indium gallium oxide (amorphous, 1 In per 2 Ga), O vacancy with one H 3.7 Å away (charge 0; as H on metal; the missing O was bonded to 3 Ga; the metals nearest to the vacant site are Ga at 1.7 Å, In at 2.2 Å, In at 2.3 Å, In at 3.0 Å and Ga at 3.4 Å) by HSE06 (remark: not checked against measurements; a learned potential made the glass) -> energy relative to the mean of the two neighbouring charge states (positive if this form is never stable) 1.80 eV